Computed values

Compound  Symmetry  Case  Method  Remark  Surface energy [J/m²]
ScLuAs2(001) slab  I4_1/amd  -  r²SCAN  -  0.77
Ta2Mo16H3Te24  P-1  (010) surface  r²SCAN  -  0.29
Co2Fe7(11-21) slab  P-3m1  -  r²SCAN  -  2.79
Ga8CuAg15B8O32(1-10) slab  C2  -  r²SCAN  -  0.93
K2Y2Sc10Ge3S12  C2/m  (001) surface  r²SCAN  -  0.34
NiAs-type magnesium telluride(10-12) slab  -  -  r²SCAN  -  0.42
Hf2PbBaO6(02-21) slab  R3  -  r²SCAN  -  1.26
Dy2O2S (dysprosium oxysulfide)  P6_3/mmc  (10-10) surface plane  r²SCAN  -  1.00
Sn3Zn2CdN6(118) slab  I-42d  -  r2SCAN+rVV10  may be polar  2.05
Al3FeNbSc(01-15) slab  R-3m  -  r²SCAN  -  1.90
VTi2N3(001) slab  Immm  -  r²SCAN  -  1.47
triclinic FeVO4  P-1  (01-1) surface  r2SCAN+U+rVV10  -  0.61
BiNi11Zr36N12(101) slab  Pm  no spin  r²SCAN  -  1.71
Ni3Sc(131) slab  Cmcm  -  r²SCAN  -  2.15
Y2O2(CO3)  Cmcm  (100) surface  r²SCAN  -  0.77
Cd2V2O7 (cadmium pyrovanadate)  I4_1md  (101) surface plane  r2SCAN+U  may be polar  0.93